DFT-r2SCAN gives a C vacancy with added 3 H near the interface of SiO2 on the polar faces of 4H-SiC (3.8 Å deep in 4H-SiC, interface 1, Si-face (0001) 4H-SiC/SiO₂) (remark: one site in one model; a metastable level in HSE06; the same calculation in HSE06 missed its lab check) a trap energy ET − EV for the +3/+2 transition, with EV of 4H-SiC of 0.55 eV.